DFT results

Ti3Sn (Pm-3m) by LDA → formation energy -0.3 eV/atom
Hf$_{5}$MoNi$_{4}$ (P4/mmm, no. 123) by SevenNet-l3i5 (machine-learned potential) → formation energy -0.4 eV/atom
ordered Sr$_{0.2}$Ba$_{0.8}$O (C2/m, no. 12) by MACE-MPA-0 (machine-learned potential) → formation energy -2.6 eV/atom
MnRuNi2Al4 (P4/mmm) by HSE06 (remark: doubtful: it includes the strain energy of another functional's geometry) → formation energy -0.6 eV/atom
YRuAu (Imma, no. 74) by PBEsol → formation energy -0.4 eV/atom
Pt$_{2}$GaSi (P2$_{1}$/m, no. 11) by PBEsol → formation energy -0.7 eV/atom
ordered Zr$_{1.5}$Ti$_{1.5}$Pb (P-6m2, no. 187) by PBEsol → formation energy -0.1 eV/atom
Ba$_{3}$La$_{6}$CoCu$_{2}$ (P-31c, no. 163) by PBEsol → formation energy 0.1 eV/atom
Cu3In2 (C2/m) by PET-OMAD-S (machine-learned potential) → formation energy 0.1 eV/atom
Sn$_{3}$Cd$_{4}$S$_{3}$Se$_{4}$ (R3m, no. 160) by SCAN+rVV10 (remark: doubtful: it includes the strain energy of another functional's geometry) → formation energy -0.5 eV/atom
KNa2Ag3O6 (C2/m) by r2SCAN+D4 (remark: doubtful: it includes the strain energy of another functional's geometry) → formation energy -0.8 eV/atom
BaYFeNiO$_{5}$ (P4mm, no. 99) by r2SCAN → formation energy -2.5 eV/atom
Ga$_{4}$AlAs$_{3}$Sb$_{2}$ (Imm2, no. 44) by SevenNet-0+D3(BJ) (machine-learned potential) → formation energy -0.2 eV/atom
Ca$_{3}$ScNSb$_{2}$ (Immm, no. 71) by MS1 → formation energy -1.2 eV/atom
CdAl$_{7}$ (Fm-3m, no. 225) by GAM → formation energy 0.1 eV/atom
Ti2Ir3CuSi4 (P-4m2) by LAK (remark: doubtful: it includes the strain energy of another functional's geometry) → formation energy -0.6 eV/atom
Al$_{6}$TeSe$_{2}$S$_{3}$ (P3m1, no. 156) by r2SCAN+D3(BJ) → formation energy -0.8 eV/atom
MoRu4Cu (I422) by PET-OMat-S (machine-learned potential) → formation energy 0.4 eV/atom
Cd$_{5}$OSe$_{4}$ (I-4m2, no. 119) by LDA → formation energy -0.6 eV/atom
K$_{2}$CN$_{2}$ (dipotassium cyanamide) (C2/m, no. 12) by MACE-MPA-0 (machine-learned potential) → formation energy -0.6 eV/atom
ZrPdSi$_{3}$ (P2/m, no. 10) by r2SCAN → formation energy -0.5 eV/atom
MoMnFeZn (F-43m, no. 216) by TM (remark: doubtful: it includes the strain energy of another functional's geometry) → formation energy 0.1 eV/atom
CaCuOSe (P4/nmm, no. 129) by PBEsol+D3(BJ) → formation energy -1.2 eV/atom
ordered Ba$_{0.25}$Ca$_{0.75}$S (Cmmm, no. 65) by HSE06 → formation energy -2.2 eV/atom